Compound; Symmetry; Case; Theory; Remark; Result
W; Im-3m; free-standing 0.61 nm diameter [111] nanowire, 5 atoms per repeat, 300 K, current along the wire; RPBE on rescaled r2SCAN geometries; not checked against measurements; "ballistic quantum conductance at ΔE_F = -0.2 eV 6.21 G₀; ballistic quantum conductance at ΔE_F = -0.1 eV 6.81 G₀; ballistic quantum conductance at ΔE_F = +0.1 eV 6.00 G₀; ballistic quantum conductance at ΔE_F = +0.2 eV 5.89 G₀"
F-covered Mo(110) (0.9 F atoms per nm² on the terrace); -; etch step *MoOF + *F → MoOF2(g) (the Mo is an adatom, and takes F from the terrace), periodic surface cell, 1.12 nm² in area; r2SCAN+rVV10; the open-shell product is less sure; zero-point energy correction to the reaction energy, products separated -0.03 eV
oxygen vacancy (V_O) close to the interface between amorphous ZrO2 and amorphous Al2O3; -; distance to interface 2 = 4.1 Å, in a-ZrO2, Zr coordination number 3; hybrid DFT (HSE06); "one site in one model; the glass itself may hold the carrier; not converged with the cell's size; a lower structure may be missing; this method missed its lab check; includes rebonding"; configuration coordinate displacement ΔQ for the +2/0 transition 18.2 amu^½ Å
AlN(10-10) with 1 ML NH2 atop surface Al and 1 ML H atop surface N (one per site); -; band of the N-H stretch of hydrogen-bonded NH bonded to three Al (one mode per cell) at the reacting site after the step N-H* + MoO2Cl2 → N-MoO2Cl* + HCl, computational cell 0.9 nm² in area; r2SCAN+rVV10; the product may have lower forms; "bond length averaged over the stretching bonds 1.034 angstrom; Cartesian IFC between the bonded atoms in the bond direction 34.0 eV/Å²; HB length (H...O) 1.82 angstrom"
amorphous oxide with a metal composition of In:Ga:Zn = 2:1:1; -; "O atom (bonded to 3 In and 1 Zn; 3.63 Å from the defect) at an O vacancy (charge 0; the missing O was bonded to 4 In; nearest metals In at 1.7 Å, In at 1.9 Å, In at 2.4 Å, In at 2.7 Å and In at 3.6 Å)"; HSE06 on r2SCAN geometries; "such values missed their lab check; a learned potential made the glass"; C_Q(¹⁷O) -3.85 MHz
β-Si3N4(0001) with surface densities of 6.0 NH2/nm² and 6.0 NH/nm²; -; "etch step (*N)2SiF2 + H2(g) → (*N)SiHF2 + *NH (H2 breaking the Si-N back bond; once the site has reacted with 1 HF; the site also has a dative bond to *NH2), periodic surface cell, 1.50 nm² in area"; ωB97M-V//r2SCAN+rVV10 with a CCSD(T) cluster correction; "not checked against measurements; other bonds change too"; reaction energy from the separated reactants to the product -0.11 eV
clean NiSi(010) (Pnma setting, b the shortest axis); -; O atom (bonded to H and O) of intact adsorbed H2O2, at a coverage of 0.89/nm²; r2SCAN+rVV10; "the thin slab distorts; the surface is metastable, as it has a lower form; at best metastable, as a reacted form is lower"; "O-H bond distance 1.00 angstrom; length of the O–O bond 1.47 angstrom; height relative to the topmost heavy atom of the surface before adsorption 2.6 angstrom"
Si2=N• dangling bond near the Si3N4/Si(001) interface; -; 0.1 Å into the amorphous Si3N4 from interface 1, total charge 0, reaction: N• + H2 → N-H + H; r2SCAN+rVV10 + transition-state theory with a kT/h prefactor; "one path at one site in one model; the released atom ends up bonded, not free; a carrier stays in the bands, so the reacting atoms have another charge; not checked against measurements"; "log10 of the zero-point-energy-corrected forward reaction frequency in Hz (s⁻¹) at 125 °C 6.7; log10 of the zero-point-energy-corrected forward reaction frequency in Hz (s⁻¹) at 400 °C 9.4; log10 of the ZPE-corrected reverse rate constant in s⁻¹ at 125 °C -1.5; log10 of the ZPE-corrected reverse rate constant in s⁻¹ at 400 °C 4.6"
polar orthorhombic ZrO2 (Pca2₁) with N on 3.12% of anion sites, charge-compensated by vacancies on 1.56% of O sites; -; (001) film, biaxial misfit strain +2%, Zr32O61N2 computational cell; DFT-PBEsol; not checked against measurements; calculated bandgap (counting any defect levels) 3.13 eV
[Fe(NH3)3(H2O)3]^3+ + NH3 <=> [Fe(NH3)4(H2O)2]^3+ + H2O (aqueous); -; -; r2SCAN-D4/SMD//B3LYP-D4 with no outer waters; "the same calculation in ωB97M-V/SMD missed its lab check; the method's mean absolute error on like measurements is 8.8 log units"; log10 K_assoc at T = 25 °C 4.5
gaseous CH3CFCH; -; -; ωB97M-V//ωB97X-D3(BJ); not checked against measurements; ionization energy (adiabatic) 8.88 eV
ruthenium; Fm-3m; Ru vacancy at the (111) coherent twin boundary; PBEsol on r2SCAN geometries; "not checked against measurements; the reference site may not be converged"; "ΔE_seg (site adjacent to the fault plane, nearest position, negative = segregation favored) -0.081 eV; ΔE_seg (most favorable site near the fault, negative = segregation favored) -0.145 eV"
polar orthorhombic (Pca21) HfO2 with Al on 6.25% of the cation sites and compensating vacancies on 1.56% of the O sites; -; (111) film, -1% biaxial strain, Hf30Al2O63 SQS cell, homogeneous polarization switching via the tetragonal phase; DFT (r2SCAN); "not checked against measurements; the tetragonal structure is distorted"; "barrier height for polarization switching 41.0 meV per formula unit; energy offset of the reversed-polarization state from the starting state, without dopant migration 32.9 meV per formula unit; spontaneous polarisation along c, taken as half the switched charge 42.1 μC cm⁻²"
Be/Ge co-substituted wurtzite AlN with cation-site fractions of 16.7% Be and 16.7% Ge; -; zero stress, single Al32Be8Ge8N48 SQS, monodomain state; hybrid DFT (HSE06); not checked against measurements; "piezoelectric modulus e33 1.19 C m⁻²; piezoelectric modulus e31 -0.43 C m⁻²; piezoelectric modulus e15 -0.23 C m⁻²; piezoelectric stress constant e31,f of a clamped thin film -0.74 C m⁻²"
gas-phase dissociative ionization e⁻ + SnH(OMe)2 → SnH(OMe) + OCH3⁺ (rearranged) + 2 e⁻; -; -; r2SCAN-D4//ωB97X-D3(BJ); not checked against measurements; thermochemical reaction threshold ΔE(0 K) 9.21 eV
melt-quenched amorphous InGaZnO4 (quench rate 270 K/ps); -; O atom (neighbours Zn at 1.89 Å (which has 4 O), Zn at 1.97 Å (5 O), In at 2.09 Å (6 O)), quenched, defect-free, sample ID 2; r2SCAN ΔSCF; "not checked against measurements; a learned potential made the glass"; ΔBE(O 1s) relative to the O mean in the defect-free film -0.69 eV